Computed values

Formula  Case  Method  Remark  Result
AlH(CH₃)₂Cl on the Al/Rh-terminated (110) surface of RhAl  -  rev-vdW-DF2  a bond is so stretched that an adsorbate may be little more than its pieces; some starts fell apart, so it may be short-lived  minimum bond length from adsorbed-species aluminum to surface rhodium 2.55 Å; shortest aluminum-aluminum bond from adsorbate to surface 2.89 Å; minimum bond length from adsorbed-species carbon to surface rhodium 2.25 Å; minimum bond length from adsorbed-species chlorine to surface aluminum 2.51 Å; minimum bond length from adsorbed-species hydrogen to surface rhodium 1.64 Å; length of the longest Al-C bond within the adsorbed species 2.38 Å
Al(Me-amd)(CH3) adsorbed on Rh(111)  Me-amd: N,N'-dimethylacetamidinate  rev-vdW-DF2  -  minimum bond length from adsorbed-species aluminum to surface rhodium 2.48 Å; minimum bond length from adsorbed-species nitrogen to surface rhodium 2.10 Å; minimum bond length from adsorbed-species carbon to surface rhodium 2.15 Å; length of the longest Al-C bond within the adsorbed species 2.54 Å; adsorbate Al–N bond length 1.97 Å; length of the longest C-N bond within the adsorbed species 1.47 Å